Q: What does r2SCAN give for BaLa2O4 (space group Fd-3m)?
A: The total magnetic moment per atom is 0.00 μB per atom.

Task: estimate the r2SCAN result for LiRhBi (space group P4/nmm).
Answer: total magnetic moment per atom 0.00 μB per atom

Task: estimate the r2SCAN result for intermetallic La$_{3}$Pt$_{4}$Zn$_{7}$ (space group C2/m, No. 12).
Answer: total magnetic moment per atom 0.00 μB per atom

Task: estimate the HSEsol result for GaVF$_{6}$ (gallium vanadium fluoride) (space group R-3, No. 148).
Answer: total magnetic moment per atom 0.25 μB per atom

Task: estimate the revTPSS result for intermetallic IrZn$_{15}$ (space group P-6m2, No. 187).
Answer: total magnetic moment per atom 0.00 μB per atom

Task: estimate the r2SCAN+rVV10 result for Sr$_{2}$Zn$_{3}$As$_{2}$O$_{2}$ (space group I4/mmm, No. 139).
Answer: total magnetic moment per atom 0.00 μB per atom

Q: What does PBEsol give for Mg16S15Br (space group I-43m)?
A: The total magnetic moment per atom is 0.00 μB per atom.

Task: estimate the HSEsol result for FeBe$_{8}$Ge$_{3}$Si$_{4}$P$_{16}$ (space group I-4, No. 82) (remark: the magnetic order is undecided).
Answer: total magnetic moment per atom 0.12 μB per atom

Task: estimate the r2SCAN+D4 result for tetraarsenic tetraselenide (space group P2$_{1}$/c, No. 14).
Answer: total magnetic moment per atom 0.00 μB per atom

Q: What does r2SCAN+U give for Y4Mo4O11 (space group Pbam)?
A: The total magnetic moment per atom is 0.00 μB per atom.

Task: estimate the r2SCAN result for Ba2BeN2 (space group C2/m).
Answer: total magnetic moment per atom 0.00 μB per atom

Task: estimate the HSE06 result for MgNb$_{2}$O$_{4}$ (magnesium niobium oxide) (space group Pbcm, No. 57).
Answer: total magnetic moment per atom 0.00 μB per atom

Q: What does r2SCAN give for Na$_{2}$Rh$_{12}$Si$_{7}$ (sodium rhodium silicide) (space group P-6, No. 174)?
A: The total magnetic moment per atom is 0.00 μB per atom.

Q: What does r2SCAN give for Li6Mn2O7 (space group P-1)?
A: The total magnetic moment per atom is 0.00 μB per atom.

Q: What does r2SCAN give for AlZr$_{4}$Se$_{8}$ (aluminum zirconium selenide) (space group F-43m, No. 216)?
A: The total magnetic moment per atom is 0.00 μB per atom.

Q: What does r2SCAN give for PdGe$_{2}$ (palladium germanide) (space group Pnnm, No. 58)?
A: The total magnetic moment per atom is 0.00 μB per atom.